Calculated properties

PBEsol on HSE06 geometries predicts that fluorine substituting for oxygen (F_O) in rutile titanium dioxide (charge 0, spin 1/2, about Cs symmetry, nucleus: Ti with 6 O at 1.92 to 2.00 Å, 3.5 Å from the atom with the most spin) (remark: hardly checked against measurements for such a metal; much of the isotropic part may be the PAW potential's error; the orbital term is left out, and may be large) has an isotropic ⁴⁷Ti hyperfine coupling a of -1.59 MHz.